{"compound": "reaction MoHCp(CO)3(g) + 1/4 CH3CH2OH(g) → Mo(s) + 13/8 CH2CHCCH(g) + 1/4 CH3CHO(g) + 3/2 CO2(g)", "method": "r²SCAN+rVV10//rev-vdW-DF2", "remark": "this method missed its lab check, putting depositions too far uphill", "ZPE-uncorrected reaction energy (electronic energies only) [eV]": 3.24, "ΔG at 200 °C with each gas at 1 bar [eV]": 1.52, "ΔG at 300 °C with each gas at 1 bar [eV]": 1.18, "ΔG at 400 °C with each gas at 1 bar [eV]": 0.83}
{"compound": "the reaction IrCp(CO)2(g) + 1/2 CH3CH2OH(g) → Ir(s) + CpH(g) + 1/2 CH3CHO(g) + 2 CO(g)", "method": "r²SCAN+rVV10//rev-vdW-DF2", "remark": "this method missed its lab check, putting depositions too far uphill", "ZPE-uncorrected reaction energy (electronic energies only) [eV]": 1.80, "ΔG at 200 °C with each gas at 1 bar [eV]": 0.21, "ΔG at 300 °C with each gas at 1 bar [eV]": -0.08, "ΔG at 400 °C with each gas at 1 bar [eV]": -0.36}
{"compound": "reaction Ru(cymene)(tmm)(g) + 2 (CH3)3CNH2(g) → Ru(s) + 10 C2H4(g) + 2 HCN(g)", "system": "cymene: p-cymene, tmm: trimethylenemethane", "method": "r²SCAN+rVV10//rev-vdW-DF2", "remark": "this method missed its lab check, putting depositions too far uphill", "ZPE-uncorrected reaction energy (electronic energies only) [eV]": 11.40, "ΔG at 200 °C with each gas at 1 bar [eV]": 3.35, "ΔG at 300 °C with each gas at 1 bar [eV]": 1.86, "ΔG at 400 °C with each gas at 1 bar [eV]": 0.40}
{"compound": "reaction Rh(EtCp)(cod)(g) + 15 O2(g) → Rh(s) + 15 CO2(g) + 21/2 H2(g)", "system": "cod: 1,5-cyclooctadiene", "method": "RPBE//rev-vdW-DF2", "remark": "this method missed its lab check, putting depositions too far uphill", "ZPE-uncorrected reaction energy (electronic energies only) [eV]": -57.89, "ΔG at 200 °C with each gas at 1 bar [eV]": -64.78, "ΔG at 300 °C with each gas at 1 bar [eV]": -65.90, "ΔG at 400 °C with each gas at 1 bar [eV]": -67.05}